DFT results

- wurtzite gallium mononitride [P63mc, hexagonal], S_N–Mn_Ga complex, charge +1, spin 2, about Cs symmetry, nucleus: Ga with 4 N at 1.92 to 1.97 Å, 2.87 Å from the atom with the most spin, mean of 2 alike: hybrid DFT (HSE06) quadrupole coupling eQVzz/h of ⁶⁹Ga -11.9 MHz, field-gradient asymmetry η 0.82, net spin on the atom (in its Voronoi cell) 0.007 electrons, net s spin on the atom (in its PAW sphere) 0.002 electrons, net p spin on the atom (in its PAW sphere) 0.002 electrons, net d spin on the atom (in its PAW sphere) 0.002 electrons